DFT results

HSE06+TS (on r2SCAN+rVV10's structures) predicts that BiSbS3 (space group R3m) (scheme: MBD-FI, parts: layers) has an exfoliation energy in HSE06+TS of 15.2 meV/Å².